{"compound": "Ni(CH3NC(CH3)NCH2)(Me-amd) adsorbed on Ni(111)", "system": "Me-amd: N,N'-dimethylacetamidinate", "method": "rev-vdW-DF2", "shortest bond from adsorbate Ni to surface Ni [Å]": 2.48, "shortest bond from adsorbate C to surface Ni [Å]": 1.98, "shortest bond from adsorbate N to surface Ni [Å]": 1.93, "longest Ni-N bond length within the adsorbate [Å]": 1.96, "longest C-N bond length within the adsorbate [Å]": 1.47, "C-C bond length within the adsorbate [Å]": 1.51}